Calculated properties

Calculations on MgLaIr2Ge2 (P-3m1) with rMS-RPBEl yield a DOS near EF (about ±0.2 eV) of 0.653 states/eV per atom.
Calculations on a (10-10) slab of Pd2NiTe6 (P-31m) (17.9 Å thick layer) with r2SCAN meta-GGA yield an average nearest-neighbor distance of 2.600 Å, a height difference between the highest and lowest nuclei in the film of 15.98 Å and a smallest interatomic separation of 2.552 Å.
Calculations on IrCo2Ga (F-43m) with vdW-DF-C09 yield a DOS near EF (about ±0.4 eV) of 1.139 states/eV per atom, a spin polarization ratio near the Fermi energy of -65.30 % and a maximum spin magnetic moment on a single atom of 1.666 μB.
With HSE06 hybrid DFT, we obtain for the (11-20) surface of InSn (P-6m2) (4.9 Å film) (remark: doubtful) a DOS near EF (about ±0.2 eV) of 0.547 states/eV per atom.